compound; space group; case; theory; remark; result
gaseous MgI; -; name: magnesium monoiodide; ωB97M-V//ωB97X-D3(BJ); -; "Mg 3s AO contribution to the excess-electron MO (optimized anion) 75 %; I 5p AO contribution to the excess-electron MO (optimized anion) 17 %; portion of the geometry-optimised anion's extra-electron orbital falling outside the shells occupied in the free atoms 7 %; RMS radius of the excess-electron orbital in the relaxed anion 2.4 Å"
the gas-phase ion-pair formation e⁻ + CHClBr2 → CHClBr⁺ + Br⁻ + e⁻; -; -; B2GP-PLYP-D3(BJ)//ωB97X-D3(BJ); not checked against measurements; reaction threshold energy from thermochemistry at 0 K 7.36 eV
low-density non-crystalline InGaZnO4 (mass density 4.75 g/cm³); -; O atom (bonded to 1 In, 1 Ga and 1 Zn at 1.89 to 2.04 Å), pristine structure from quench run 7; r2SCAN with semicore states; "such values missed their lab check; a learned potential made the glass; the sign means little, as η is near 1"; ¹⁷O quadrupolar coupling constant C_Q -3.84 MHz
clean Si(100)-p(2×2) with buckled dimers; -; "Br atom (in Br3Ti; bonded to Ti) of reacted TiBr4 (split into Br3Ti (on Si) and Br (on Si)), θ = 0.85 nm⁻²"; r2SCAN on r2SCAN+rVV10 geometries; "other products may be lower; less sure, as electrons probably drifted into a level that the hole pulls down"; "atoms-in-molecules (AIM) charge on Br with the core vacancy present and its charge counted 0.11 e; Bader electrons gained by the adsorbate upon core-hole creation (overestimates the charge transfer) 0.50"
Be12Nb; I4/mmm, #139; geometry optimized at the r²SCAN level; LAK + Boltzmann transport with a constant mean free path; the same calculation in r2SCAN missed its lab check; "single-band carrier concentration at 295 K from the absolute value of the mean RH 1.18 ×10²² cm⁻³; carrier Hall mobility normalised to a mean free path of 1 nm at 295 K 3.31 cm² V⁻¹ s⁻¹"
the gas-phase dissociation Rh(O2CH)⁺ → Rh + O2CH⁺ (rearranged); -; -; ωB97M-V//ωB97X-D3(BJ); "not checked against measurements; a ground state's spin is unsure; an atom's spin-orbit lowering may be too small"; D(0 K) 3.02 eV
Si–Si pair (neutral atoms, isolated); -; lowest-energy state found, zero impact parameter, as a function of c.m. collision energy; scalar-relativistic CCSD(T); not checked against measurements; "classical turning point at 1000 eV 0.3921 Å; classical turning point at 3000 eV 0.2386 Å"
silicon-terminated C11b WSi2(101) with an atomically flat, uncontaminated surface; -; as-cut d12 = 0.98 Å, second layer (Si), 1x1 surface unit cell; PBEsol with spin–orbit coupling + Boltzmann transport; the same calculation in r2SCAN missed its lab check on pure metals; "diffusivity of surface scattering, 1 - p (0 if perfectly specular) 0.486; excess resistivity × film thickness per surface, thick-film limit, mean over current directions 47.93 μΩ cm nm; Δρ·d per surface, thick-film limit, I ∥ [010] 4.75 μΩ cm nm; Δρ·d per surface, thick-film limit, I ∥ [10-1] 89.54 μΩ cm nm; diffuse fraction (1 − p) for the unrelaxed atomic positions, 0 for mirror-like reflection 0.485; thickness-normalized surface resistivity contribution, Δρ·t per surface, thick film, hypothetical perfectly diffuse surface 98.56 μΩ cm nm"
rutile (TiO2); -; oxygen monovacancy (VO), net charge +1, electron spin 1/2, roughly Cs local symmetry; r2SCAN on HSE06 geometries; "the defect's images may have set the spin's place; its structure isn't quite that of the measured centre"; "combined contribution of all oxygen atoms to the net spin magnetisation 0.02 electrons; combined contribution of all titanium atoms to the net spin magnetisation 0.98 electrons"
gaseous N,N'-diisopropylformamidine (HiPr-fmd); -; "C atom (bonded to 3 H and C; the higher in binding energy of 2 such; one of 2 alike), free gas-phase molecule"; HSE06 ΔSCF on r2SCAN+rVV10 geometries; -; "EB(C 1s) (E_vac = 0, calibrated to one experimental line) 290.23 eV; XPS chemical shift of C 1s vs. C bonded to 4 H in CH4(g) -0.61 eV"
cyclo[C(CHC)CHCHCHCHCH]* → cyclo[C(CHC)CHCCHCHCH]* + H* on Ru(10-11); -; -; r2SCAN+rVV10//rev-vdW-DF2; the same calculation in rev-vdW-DF2 missed its lab check; ETS − EIS, with the adsorbed reactant as initial state 0.85 eV
the gas-phase dissociative ionization e⁻ + TiF2Cl → TiF2 + Cl⁺ + 2 e⁻; -; -; CCSD(T)//ωB97X-D3(BJ); not checked against measurements; reaction threshold energy from thermochemistry at 0 K 17.78 eV
RuAl; Pm-3m; step along [1-11] on the (110) surface, unreconstructed, one layer high, from the vicinal (5 4 -1) surface with terraces 10.9 Å wide; RPBE on rescaled PBEsol geometries; such dipoles came out smaller than the few measured ones; dipole moment per step-edge period μ_step (positive for a work function decrease) 0.081 D
gas-phase dissociative electron attachment e⁻ + Nb(NtBu)(OH) → Nb(OH) + NtBu⁻; -; -; B2GP-PLYP-D3(BJ)//ωB97X-D3(BJ); "not checked against measurements; a ground state's spin is unsure"; reaction threshold energy from thermochemistry at 0 K 5.47 eV
rutile TiO2 with 2 Ta for Ti and 2 N for O in 8 formula units; -; lowest arrangement found, stress-free, space group P1; DD-PBE0 on r2SCAN+rVV10 geometries; not checked against measurements; calculated VBM–CBM gap 2.76 eV
an isolated pair of neutral S and Ni atoms; -; lowest electronic state found, positive if the Ni end is positive; scalar-relativistic r2SCAN; -; "dipole at 1.1 Å internuclear separation 0.78 D; dipole at 1.2 Å internuclear separation 1.33 D; dipole at 1.3 Å internuclear separation 1.70 D; dipole at 1.4 Å internuclear separation 2.02 D; dipole at 1.5 Å internuclear separation 2.35 D; dipole at 1.6 Å internuclear separation 2.69 D"
aqueous conversion of [Cu(C2H3N3)(H2O)2]⁺ (distorted T-shaped, singlet, ligand bound by 1 ring N, protonated at ring N) to [Cu(C2H3N3)(H2O)2]⁺ (T-shaped, singlet, ligand bound by 1 ring N, protonated at ring N); -; ligand, in any protonation state: 1,2,4-triazole; r2SCAN-D4/SMD//B3LYP-D4 with no outer waters; not checked against measurements; change in standard Gibbs free energy at 25 °C 3.4 kJ mol⁻¹
amorphous In-Zn oxide (In:Zn = 1:3); -; "In atom (bonded to 5 O; 3.36 Å from the defect) at an O vacancy holding two H (charge 0; as two H on metals; the missing O was bonded to 1 In and 3 Zn; nearest metals Zn at 1.9 Å, Zn at 2.1 Å, Zn at 2.2 Å, In at 2.3 Å and Zn at 3.0 Å)"; LAK on r2SCAN geometries; "such values missed their lab check, which had only other elements; a learned potential made the glass"; QCC C_Q for In-115 136 MHz
clean (111) facet of Cu; -; "reaction BuCN → C5H8N* + H* (by C-H scission; BuCN = pentanenitrile), simulation cell cross-section 0.88 nm²"; optB88-vdW//r2SCAN+rVV10; not checked against measurements; reaction energy from the separated reactants to the adsorbed products 0.10 eV
borophosphosilicate glass with a 3:2:14 molar ratio of boron to phosphorus to silicon (model composition Si28B6P4O75); -; one CH4 molecule, most favorable site in one cell, center to nearest glass atom 2.93 Å before insertion, shortest contact after insertion 2.55 Å for H–O, no thermal motion; r2SCAN+rVV10; the glass is a bond-switching model; "harmonic vibrational frequency of the guest's 13th highest mode with the glass atoms frozen 140 cm-1; harmonic vibrational frequency of the guest's 14th highest mode with the glass atoms frozen 100 cm-1; harmonic vibrational frequency of the guest's 15th highest mode with the glass atoms frozen 80 cm-1"
GeF(NH2)⁻ formation through loss of neutral NH2 in DEA to gaseous GeF(NH2)2; -; -; CCSD(T)//ωB97X-D3(BJ); not checked against measurements; reaction threshold energy from thermochemistry at 0 K 1.25 eV
interstitial carbon near the 4H-SiC(1-100)/SiO2 interface; -; 0.2 Å into the 4H-SiC from interface 1, bonded to 1 C + 1 O at charge +2, bonded to 1 C + 1 O + 1 Si at charge -4, Fermi level at the VBM of 4H-SiC, against graphite; r²SCAN; "one site in one model; includes a wider rearrangement of the stack; its depth differs with its charge; not checked against measurements"; "ΔEf, charge state +2 0.50 eV; ΔEf, charge state -1 3.21 eV; ΔEf, charge state -2 6.21 eV"
vacuum-separated ZrO2 (001) slab containing 6 cation planes and constructed from the antipolar orthorhombic structure (space group Pbca); -; orientation referred to a 10.1 Å × 5.3 Å × 5.1 Å cell, in-plane strain εxx = εyy = -3%, uncovered faces; r2SCAN+rVV10; not checked against measurements; "mean surface M–(μ_2-O) bond distance 2.01 Å; mean QTAIM charge of surface O with 2 nearest-neighbour cations -1.28 e; mean surface M–(μ_3-O) bond distance 2.13 Å; mean QTAIM charge of surface O with 3 nearest-neighbour cations -1.31 e; mean surface M–(μ_4-O) bond distance 2.20 Å; mean QTAIM charge of surface O with 4 nearest-neighbour cations -1.35 e"
singly charged C2H3O2S anion in the aqueous phase; -; "singlet, protonated at thiol S; ligand, in any protonation state: thioglycolate"; ωB97M-V/SMD//B3LYP-D4 with no outer waters; -; "IAO partial charge of the most negatively charged donor atom -0.78 e; IAO charge on the most positive H 0.092 e"
zinc-blende CdS; F-43m; interstitial Mo; r2SCAN with HSE06 band edges; "a lower state may be missing; less sure for a partly filled d or f shell"; "double donor level (2+/+) above Ev 1.45 eV; double donor level (2+/+) below Ec 0.66 eV"
reaction [Sb(HO2)2(OH)4]⁻ + H2O2 ⇌ [Sb(HO2)3(OH)3]⁻ + H2O in aqueous solution; -; ligand, in any protonation state: peroxide; PBE0-D3(BJ)/SMD//B3LYP-D4 with 12 explicit outer waters; not checked against measurements, and ωB97M-V/SMD's mean absolute error on binding constants is 1.8 log units; common logarithm of the reaction equilibrium constant at 25 °C -1.7
first transition structure for H3O⁺-assisted scission of the Si-O bond of Si(OSiH3)(OH)2-OSiH3, a molecular model of SiO2, by HF in water; -; "3 further explicit waters, etchant at 1 mol/L, its parts already together, associative path; at this point: Si-F forms and 3 H transfers"; ωB97M-V/SMD//B3LYP-D4; -; "Wiberg bond index (WBI) for the Si-O bond to the departing group 0.74; IAO charge on the central Si atom 1.91 e; IAO charge on the leaving O -1.01 e; WBI(Si–F, forming) 0.21"
amorphous In-Ga-Zn oxide (In:Ga:Zn = 5:1:3); -; "Ga atom (neighbours O at 1.81, 1.83, 1.83 and 1.92 Å; nearest metal Zn at 3.24 Å; 2.41 Å from the defect) at interstitial H (charge +1; as a hydroxyl; nearest metals Zn at 2.2 Å, Ga at 2.4 Å, In at 2.5 Å, In at 2.8 Å and In at 2.9 Å)"; LAK ΔSCF on r2SCAN geometries; "not checked against measurements; a learned potential made the glass; without the cell's charged background, about 0.2 eV higher per unit of positive charge"; gallium 2p core-level binding energy minus its mean value in the film without defects -0.07 eV
amorphous InGaZnO_x (In/Ga/Zn molar ratio 1/3/6); -; "Ga atom (bonded to 4 O; 3.67 Å from the defect) at interstitial H (charge +1; as a hydroxyl; nearest metals Ga at 2.4 Å, In at 2.6 Å, In at 2.6 Å, Zn at 2.7 Å and Zn at 2.9 Å)"; LAK on r2SCAN geometries; "such values missed their lab check; a learned potential made the glass"; ⁷¹Ga NMR quadrupolar coupling parameter C_Q 24.3 MHz
amorphous SiOC (9 at.% C, no H, modeled as Si42C10O64); -; reaction Si-O + H2 → Si-H + H-O of one molecule with one Si-O bond, single typical site: bond length 1.61 Å, Si under attack with 4 O neighbors, departing O with 2 Si neighbors and a bond angle of 129°; PBE0-D3(BJ) on r2SCAN+rVV10 geometries; the glass is a bond-switching model; "calculated HOMO–LUMO gap at Γ of the initial molecule-free cell 6.84 eV; calculated Γ-point band gap of the supercell in the pre-reaction complex 6.83 eV"
clean NiSi(010) (Pnma setting, b the shortest axis); -; "reaction MoCl5 → MoCl4* + Cl* at a full inhibitor layer of aniline (bound by aniline → C6H6N* + H*; 2.7 per nm²), simulation cell cross-section 1.13 nm²"; r2SCAN+rVV10; "not checked against measurements; the slab has a lower form"; reaction energy from the separated reactants to the adsorbed products -2.68 eV
single Cr atom on free-standing graphene with a divacancy whose rim is decorated with one H on each of its 4 atoms; -; -; HSE06+rVV10 on r2SCAN+rVV10 geometries; the same calculation in r2SCAN+rVV10 missed its lab check; "relative energy of the permeation transition state (reference: isolated atom) 0.16 eV; transition-state energy of through-layer migration, adatom on the pristine layer as reference 0.41 eV"